Computed values

MoTiSe4 (Cm, #8), two-dimensional (2D) nanosheet, 2-layer
functional: vdW-DF3-opt2
density of states within about 0.2 eV of the Fermi energy: 0.601 states/eV per atom

Y2RuCo (Fm-3m)
functional: HSE06 hybrid DFT
density of states within about 0.2 eV of the Fermi energy: 0.388 states/eV per atom
mean Fermi velocity ⟨vF⟩: 8.123 10⁵ m/s

AuPd2RhMg4(11-20) surface (R-3m, #166), film thickness 11.1 Å
functional: DFT (PBEsol)
density of states within about 0.2 eV of the Fermi energy: 0.372 states/eV per atom

FeRu2Ta(110) surface (Fm-3m, #225), film thickness 4.3 Å
functional: r2SCAN meta-GGA
density of states within about 0.2 eV of the Fermi energy: 0.779 states/eV per atom
spin polarisation near the Fermi level: 3.73 %
largest atomic spin magnetic moment: 3.345 Bohr magnetons

Y4SeS2 (R-3m)
functional: DFT (PBEsol)
density of states within about 0.2 eV of the Fermi energy: 0.563 states/eV per atom

SnTi4C2P(11-20) surface (P-6m2, #187), film thickness 6.3 Å
functional: r2SCAN meta-GGA
density of states within about 0.2 eV of the Fermi energy: 0.652 states/eV per atom

Pd2IrLa3Mg3 (P-62m, #189)
functional: DFT (PBEsol)
density of states within about 0.2 eV of the Fermi energy: 0.681 states/eV per atom

Rh5Hf4Sc (P4/mmm, #123)
functional: HISS
density of states within about 0.2 eV of the Fermi energy: 0.629 states/eV per atom

Al2Y4O(100) surface (I4/mmm, #139), film thickness 9.1 Å
functional: SOGGA
density of states within about 0.2 eV of the Fermi energy: 0.864 states/eV per atom

CeIr2Ge2 (P4/nmm)
functional: SOGGA
density of states within about 0.2 eV of the Fermi energy: 0.957 states/eV per atom
spin polarisation near the Fermi level: 29.17 %
largest atomic spin magnetic moment: 0.401 Bohr magnetons

Pd6La2P(0001) surface (R-3m, #166), film thickness 17.0 Å
functional: r2SCAN meta-GGA
density of states within about 0.2 eV of the Fermi energy: 0.449 states/eV per atom

UPt3 (P63/mmc), (0001) surface, 5.0 Å film
functional: mBEEF
density of states within about 0.2 eV of the Fermi energy: 1.062 states/eV per atom
spin polarisation near the Fermi level: 70.41 %
largest atomic spin magnetic moment: 1.805 Bohr magnetons

TaZrCrC3(010) surface (Imm2, #44), film thickness 8.9 Å
functional: WC
density of states within about 0.2 eV of the Fermi energy: 0.503 states/eV per atom
spin polarisation near the Fermi level: 51.73 %
largest atomic spin magnetic moment: 2.248 Bohr magnetons

MoTa7 (I4/mmm, #139)
functional: HSE06 hybrid DFT
density of states within about 0.2 eV of the Fermi energy: 0.968 states/eV per atom

Fe8N (I4/mmm), (101) surface, 8.3 Å film
functional: DFT (PBEsol)
density of states within about 0.2 eV of the Fermi energy: 0.915 states/eV per atom
spin polarisation near the Fermi level: -23.86 %
largest atomic spin magnetic moment: 2.865 Bohr magnetons

RhTa8 (I4/mmm, #139)
functional: HSEsol
density of states within about 0.2 eV of the Fermi energy: 0.699 states/eV per atom